{"formula": "interstitial H in a non-crystalline In-Sn-Zn mixed oxide (In:Sn:Zn = 4:1:1 by moles of metal)", "case": "S4 (150-atom structural model)", "xc": "HSE06 + transition-state theory with r2SCAN prefactors", "remark": "a learned potential made the glass; the activation energy is too high, to judge by measurements on In-Ga-Zn oxides", "log₁₀ D_q (cm² s⁻¹), q = +1, at 100 °C": -17.2, "log₁₀ D_q (cm² s⁻¹), q = +1, at 200 °C": -13.8, "log₁₀ D_q (cm² s⁻¹), q = +1, at 300 °C": -11.6, "log₁₀ D_q (cm² s⁻¹), q = +1, at 400 °C": -10.1}